Computed values

NaCr₅Se₈ (space group C2/m, monoclinic), neutral Seᵢ center, calculated in a cell of 28 atoms by SCAN+rVV10 => net spin magnetisation per cell 30 Bohr magnetons, highest spin moment of any atom 3.183 Bohr magnetons
Hf₂Sn₂S₇Se (space group Pm, monoclinic), neutral V_S center (site 7 of 7), calculated in a cell of 24 atoms by DFT-r2SCAN (remark: doubtful) => net spin magnetisation per cell 0.222 Bohr magnetons, highest spin moment of any atom 0.040 Bohr magnetons
Li₃NpO₄ (space group Fmmm, orthorhombic), Mg_Li center (site 1 of 3), 1 in every 12 substituted by DFT-r2SCAN => net spin magnetisation per cell 9 Bohr magnetons, highest spin moment of any atom 2.151 Bohr magnetons
Cs₂NaAlF₆ (space group Fm-3m, cubic), neutral V_Al center, calculated in a cell of 40 atoms by PBEsol+SOC => net spin magnetisation per cell 2.93 Bohr magnetons, highest spin moment of any atom 0.320 Bohr magnetons, magnitude of the largest atomic orbital magnetic moment 0.024 Bohr magnetons
Fe₅Co₇ (space group P3m1, trigonal), Mn_Co center (site 7 of 7), doped with 14.3% manganese by DFT-HSE06 => net spin magnetisation per cell 29.89 Bohr magnetons, highest spin moment of any atom 3.859 Bohr magnetons
indium(III) arsenide, Nb_In center, doped with 25% niobium by SOGGA11 => net spin magnetisation per cell 0.000 Bohr magnetons, highest spin moment of any atom 0.000 Bohr magnetons
Al7P3As3Sb (space group Imm2), neutral P vacancy (site 2 of 3), 28-atom cell by DFT-r2SCAN (remark: doubtful) => net spin magnetisation per cell 0.125 Bohr magnetons, highest spin moment of any atom 0.014 Bohr magnetons
tetragonal perovskite barium titanium oxide, Sc_Ti center, 1 in every 8 substituted by DFT-PBEsol (remark: doubtful: the moment doesn't fit the electron count, so bands are partly filled on this k-mesh) => net spin magnetisation per cell 0.783 Bohr magnetons, highest spin moment of any atom 0.057 Bohr magnetons
delafossite CuAlO2 (space group R-3m), H substituting for O, 1 in 14 by r²SCAN+D3(BJ)-ATM => net spin magnetisation per cell 1 Bohr magnetons, highest spin moment of any atom 0.185 Bohr magnetons
Hf₃PtS₈ (space group C2/m, monoclinic), As_S center (site 3 of 4), 1 in every 24 substituted by DFT (LDA) => net spin magnetisation per cell 1 Bohr magnetons, highest spin moment of any atom 0.201 Bohr magnetons
Ta2CrSe4Te2 (space group P3m1), Cl substituting for Se (site 4 of 4), 6.25% Cl by r²SCAN+rVV10 (remark: doubtful: the cells may be in different spin or electronic states, so their differences needn't come from the stated change) => net spin magnetisation per cell 10.57 Bohr magnetons
InAl₅Sb₆ (space group Pm, monoclinic), Ge_Al center (site 3 of 5), 1 in every 10 substituted by DFT-HSE06 (remark: doubtful) => net spin magnetisation per cell 0.000 Bohr magnetons, highest spin moment of any atom 0.000 Bohr magnetons
ScAlN₂ (space group R3m, rhombohedral), neutral V_Sc center (site 1 of 2), calculated in a cell of 32 atoms by DFT-r2SCAN => net spin magnetisation per cell 3 Bohr magnetons, highest spin moment of any atom 0.666 Bohr magnetons
KCrS₂O₈ (space group P-3, trigonal), vanadium-for-sulfur substitution, 1 in every 6 substituted by DFT-PBEsol => net spin magnetisation per cell 8 Bohr magnetons, highest spin moment of any atom 2.129 Bohr magnetons
CrAg3S4 (space group I-42m), Br substituting for S, 1 in 16 by DFT-HSE06 => net spin magnetisation per cell 5 Bohr magnetons, highest spin moment of any atom 2.233 Bohr magnetons
ZnFePO₅ (space group P-1, triclinic), neutral Fe_Zn center, calculated in a cell of 32 atoms by DFT-PBEsol => net spin magnetisation per cell 4.032 Bohr magnetons, highest spin moment of any atom 3.538 Bohr magnetons
MoTlOCl₄, P_O center in a sheet, 1 in every 4 substituted by DFT-PBEsol => net spin magnetisation per cell 3 Bohr magnetons, highest spin moment of any atom 0.439 Bohr magnetons
Ca₂CoPt₃Si₄ (space group P-4m2, tetragonal), neutral V_Si center (site 1 of 3), calculated in a cell of 30 atoms by DFT-PBEsol (remark: doubtful) => net spin magnetisation per cell 1.374 Bohr magnetons
lanthanum orthoantimonate (space group C2/c, monoclinic), Sr_La center, 1 in every 8 substituted by DFT-PBEsol => net spin magnetisation per cell 1 Bohr magnetons, highest spin moment of any atom 0.116 Bohr magnetons
NiPtO3 (space group R-3), S substituting for O, 1 in 24 by r²SCAN+rVV10 (remark: not the ground state) => net spin magnetisation per cell 16 Bohr magnetons, highest spin moment of any atom 1.644 Bohr magnetons
LaBiAl₂O₆ (space group Imm2, orthorhombic), P_O center (site 2 of 3), doped with 4.17% phosphorus by DFT-r2SCAN => net spin magnetisation per cell 1 Bohr magnetons, highest spin moment of any atom 0.261 Bohr magnetons
Ba₆Ni₅O₁₅ (space group R32, rhombohedral), Pt_Ni center (site 2 of 3), 1 in every 5 substituted by SOGGA11 => net spin magnetisation per cell 2 Bohr magnetons, highest spin moment of any atom 1.495 Bohr magnetons
NiVO₄ (space group Imma, orthorhombic), Sn_V center, 1 in every 6 substituted by EV93 => net spin magnetisation per cell 4.992 Bohr magnetons, highest spin moment of any atom 0.782 Bohr magnetons
Ca2CrTaO6 (space group C2/m), Pb substituting for Cr, 1 in 4 by vdW-DF-C09 (remark: not the ground state; doubtful: the moment doesn't fit the electron count, so bands are partly filled on this k-mesh) => net spin magnetisation per cell 9.093 Bohr magnetons, highest spin moment of any atom 2.705 Bohr magnetons
Mg6ZrS8 (space group I4/mmm), Sb substituting for S (6-fold site), 1 in 16 by DFT-HSE06 (remark: doubtful) => net spin magnetisation per cell 1 Bohr magnetons
ThFeH₆ (space group R-3m, rhombohedral), Lu_Th center, 1 in every 4 substituted by r²SCAN+SOC => net spin magnetisation per cell 0.996 Bohr magnetons, highest spin moment of any atom 0.425 Bohr magnetons, magnitude of the largest atomic orbital magnetic moment 0.004 Bohr magnetons
chalcopyrite CuBSe₂, Te_Cu center, 1 in every 10 substituted by r²SCAN+rVV10 => net spin magnetisation per cell 1 Bohr magnetons, highest spin moment of any atom 0.298 Bohr magnetons
SrLa3Zn2 (space group P4/mmm), Cu substituting for Zn, 1 in 8 by DFT-PBEsol (remark: doubtful) => net spin magnetisation per cell 0.933 Bohr magnetons
BeCd4Te5 (space group I-4), Tl substituting for Cd, 1 in 12 by DFT-PBEsol (remark: doubtful: the moment doesn't fit the electron count, so bands are partly filled on this k-mesh) => net spin magnetisation per cell 0.566 Bohr magnetons, highest spin moment of any atom 0.092 Bohr magnetons
magnesium cyanamide (space group P6₃/mmc, hexagonal), Sb_Mg center, 1 in every 18 substituted by DFT (LDA) => net spin magnetisation per cell 0.999 Bohr magnetons, highest spin moment of any atom 0.517 Bohr magnetons
alpha-quartz germanium oxide, Pt_Ge center, 1 in every 9 substituted by DFT-PBEsol => net spin magnetisation per cell 2 Bohr magnetons, highest spin moment of any atom 0.742 Bohr magnetons
Li2AgBiCl6 (space group R3), neutral Cl vacancy (site 1 of 2), 30-atom cell by vdW-DF-cx => net spin magnetisation per cell 1 Bohr magnetons, highest spin moment of any atom 0.722 Bohr magnetons